LaCoBC (Cc)
functional: AM05
remark: doubtful: the average over energy may be far from the value at the Fermi level itself, and can even change the other way
near-Fermi-level density of states (DOS, window half-width ≈ 0.4 eV): 0.634 states/eV per atom

Ag3PdSc3O8 (C2/m), neutral Sc vacancy (VSc) (site 1 of 2), supercell of 30 atoms
functional: DFT-PBEsol
remark: doubtful
net spin magnetization integrated over the cell: 0.387 μB
maximum site-projected spin moment: 0.041 μB

Ru3MoV2 (P4/mmm)
functional: MACE-MPA-0 (machine-learned potential)
isotropic shear modulus μ (Hill approximation): 89.75 GPa
Young's modulus E in the Hill approximation: 238.3 GPa
elastic modulus C11: 341.4 GPa
elastic modulus C12: 171.7 GPa
elastic modulus C13: 181.1 GPa
elastic modulus C33: 327.4 GPa

NbTaTi2C4(110) surface (P4mm), 4.4 Å thick
functional: DFT-r2SCAN
near-Fermi-level density of states (DOS, window half-width ≈ 0.2 eV): 0.357 states/eV per atom

In4Al2N5As (Cm), neutral Al vacancy (4-fold site), 36-atom cell, from the pure elements
functional: MS1
remark: doubtful: it includes the strain energy of another functional's geometry
formation enthalpy: 6.5 eV

PdSrSb(100) surface (I41md), 4.5 Å thick
functional: DFT-HSE06
remark: doubtful
near-Fermi-level density of states (DOS, window half-width ≈ 0.2 eV): 0.397 states/eV per atom

GaRu2V (P42/mmc)
functional: MACE-MPA-0 (machine-learned potential)
formation enthalpy: -0.4 eV atom⁻¹

MgScGa (Pnma), (001) surface, 4.1 Å film
functional: DFT-PBEsol
surface energy γ: 1.3 J/m^2

Pb4SSe2Te (P4/mmm)
functional: DFT-r2SCAN
CBM effective mass: 0.15 m_0

Al5Pd (I4/mcm), neutral interstitial N (N_i), 48-site supercell, μ_Al at the Al-rich limit
functional: DFT-r2SCAN
formation enthalpy: -1.8 eV

NiPt4Fe4 (I4/mmm)
functional: DFT-r2SCAN
elastic modulus C44: 42.89 GPa
maximum site-projected spin moment: 3.241 μB

Na2CN2(010) surface (C2/m), 19.8 Å thick
functional: DFT-HSE06
E_vac − E_VBM: 5.0 eV

Ba2YbNbO6 (Fm-3m), S substituting for O, 1 in 18
functional: SevenNet-l3i5 (machine-learned potential)
substitution energy E_sub: 2.2 eV

Te2As2S (P-1)
functional: rVV10
remark: without LO-TO splitting
maximum zone-center phonon frequency (no LO-TO splitting): 286 1/cm

WMoCuAl9 (P312), Sn substituting for Al (site 4 of 4), 1 in 27
functional: PET-MAD-S 1.6 (machine-learned potential)
substitution energy E_sub: 0.9 eV

Sn2BaO3 (Imma)
functional: DFT-PBEsol
formation enthalpy: -1.9 eV atom⁻¹

Mg5Zn (P4/mmm), (110) surface, 11.2 Å film
functional: DFT (LDA)
near-Fermi-level density of states (DOS, window half-width ≈ 0.2 eV): 0.519 states/eV per atom

AgAuMgSr(11-20) surface (R3m), 7.0 Å thick
functional: DFT-r2SCAN
surface energy γ: 0.8 J/m^2

SnAuAs(11-20) surface (P3m1), 5.9 Å thick
functional: DFT-PBEsol
calculated bandgap energy: 0.0 eV

Al2Sc3As3Se3 (Pmm2)
functional: rMS-RPBEl
remark: doubtful
CBM effective mass: 0.44 m_0

AlCuTe2 (Pm), two-dimensional (2D) nanosheet, N = 2 layers
functional: TASK
E_vac − E_VBM: 4.6 eV

Cu2CdSnTe4 (I-42m), Fe substituting for Cd, 1 in 4
functional: DFT-PBEsol
remark: doubtful: the moment doesn't fit the electron count, so bands are partly filled on this k-mesh
net spin magnetization integrated over the cell: 3.852 μB
maximum site-projected spin moment: 2.953 μB

PdIr4Sc5(110) surface (P4/mmm), 6.7 Å thick
functional: DFT-PBEsol
electron work function: 4.2 eV

Al3CuAu2Hf3 (P-62m)
functional: DFT-PBEsol
V/N: 17 Å³ per atom

K2PdO2 (Cmc21)
functional: DFT-r2SCAN
lattice parameter a: 3.134 Å
b-axis lattice constant: 11.04 Å
unit-cell edge length c: 9.545 Å

RuCo3Ni3 (R3m)
functional: SevenNet-0 (machine-learned potential)
remark: without LO-TO splitting
maximum zone-center phonon frequency (no LO-TO splitting): 330 1/cm

AgPt8 (I4/mmm), neutral Pt vacancy (VPt) (next to 10 Pt), supercell of 27 atoms
functional: r2SCAN+D3(BJ)
near-Fermi-level density of states (DOS, window half-width ≈ 0.4 eV): 1.128 states/eV per atom

PtNi3Al4 (I4/mmm), neutral Al vacancy, 32-atom cell
functional: DFT-PBEsol
near-Fermi-level density of states (DOS, window half-width ≈ 0.4 eV): 0.469 states/eV per atom

BiSb5Se6Te3 (Cm)
functional: DFT (LDA)
hole effective mass mh* harmonically averaged over directions: 0.237 m_0

Al5InAs6(100) surface (C2), 12.2 Å thick
functional: DFT-HSE06
calculated bandgap energy: 1.7 eV

Hf3TiP4 (P3m1), (11-20) surface, 7.2 Å film
functional: DFT-HSE06
near-Fermi-level density of states (DOS, window half-width ≈ 0.2 eV): 0.421 states/eV per atom

Zn2AuLa8 (C2/m)
functional: r2SCAN+D3(BJ)
formation enthalpy: -0.3 eV atom⁻¹